With RPBE//rev-vdW-DF2, we obtain for the elementary step NHN* + * → NH* + N* on W(110) (remark: not checked against measurements) a reaction energy for separately adsorbed reactants and products of -2.28 eV. With optB88-vdW//rev-vdW-DF2, we obtain for the reaction SiCl2F2* → SiClF2* + Cl* on Si/Ti-terminated C54-TiSi2(131) (axes a < b < c) (remark: not checked against measurements) a reaction energy for separately adsorbed reactants and products of -2.21 eV.